| crystal | system | theory | remark | binding energy Eb of the fluorine 1s level with respect to the vacuum level of the surface without adsorbates (calibrated to one measured line) [eV] |
|---|---|---|---|---|
| clean monoclinic HfO2(001) surface | F atom (bonded to Si, and to Hf of the surface; F-Si 1.69 Å, F-surface Hf 2.34 Å; one of 2 alike) of intact adsorbed SiF4, coverage 0.95 per nm² | r2SCAN ΔSCF on r2SCAN+rVV10 geometries | its lab check passed, but had no case like this; the surface is metastable, as it has a lower form; at best metastable, as a reacted form is lower; a bond of the surface opens | 692.06 |